Computed values

[HSE06] CoPdB2 in Pmc21: electronic DOS in a window of about ±0.2 eV centered on the Fermi energy = 0.358 states/eV per atom
[LDA] Mn2RuAuSb2 in P-4m2, +3% uniaxial strain along [110], other dimensions held: electronic DOS in a window of about ±0.2 eV centered on the Fermi energy = 0.500 states/eV per atom, spin polarisation of the electronic states near the Fermi level = 63.06 %, largest local spin magnetic moment μ_spin = 3.565 Bohr magnetons, energy relative to the unstrained structure = 8.255 meV/atom, applied uniaxial stress (σ > 0 for tension) = 4.429 GPa